DFT results

| Formula | Symmetry | Theory | NN Au–Au separation [Å] | Nearest-neighbour bond length d(K–Au) [Å] | Nearest-neighbour bond length d(Cs–Au) [Å] |
|---|---|---|---|---|---|
| Au₃KCs₃ | C2/m, #12 | DFT (r2SCAN) | 2.92 | 3.31 | 3.48 |